LiBeN in P21/c, no. 14 was studied in r2SCANh, where its formation energy per atom equals -1.01 eV per atom.

SnBrCl in R-3, no. 148 was studied in r2SCAN+rVV10, where its D_calc equals 3.32 g/cc and its atomisation energy per atom equals 3.05 eV per atom.